First-principles data

La2ScZn (P4mm), (110) surface, 5.0 Å film / r²SCAN / workfunction 3.01 eV
yttrium scandium arsenide (YScAs) (P4/nmm, #129), (100) facet, t_film = 12.2 Å / r2SCAN+SOC / workfunction 3.41 eV
WAg intermetallic (Cmme, #67), (100) facet, t_film = 7.9 Å / r²SCAN / workfunction 3.98 eV
Ta2AuAl intermetallic, (110) surface slab, thickness ≈ 8 Å, Sn substituted for the outermost Al / WC / workfunction 4.49 eV
barium platinum boride (BaPt4B4) (I4/m, #87), (001) facet, t_film = 7.0 Å / mBEEF (remark: doubtful: the cells may differ in a second way, such as a distortion that only some of them made, so their differences needn't come from the stated change) / workfunction 3.92 eV
Ni2AuZn (Pmmn), (100) surface, 8.5 Å film / HSE06 (remark: doubtful: the cells may differ in a second way, such as a distortion that only some of them made, so their differences needn't come from the stated change) / workfunction 4.89 eV
SrSiAs2O8, (100) surface slab, thickness ≈ 12 Å, indices referred to the ordered cell, Se substituted for the outermost O / PBEsol / workfunction 6.41 eV
Co2Pt intermetallic (C2/m, #12), (100) facet, t_film = 15.4 Å / r²SCAN / workfunction 4.68 eV
PdNiCu4 intermetallic, (110) surface slab, thickness ≈ 9 Å, Au substituted for the outermost Cu / vdW-DF / workfunction 5.07 eV
(010)-oriented Sc4NS surface (C2/m, #12), t_film = 10.0 Å / r²SCAN / workfunction 3.09 eV
LaYIrGa (Amm2), (010) surface, 6.2 Å film / HISS / workfunction 3.13 eV
lanthanum copper phosphide (LaCu2P2) (P-3m1, #164), (11-20) facet, t_film = 7.9 Å / r2SCAN+rVV10 / workfunction 3.96 eV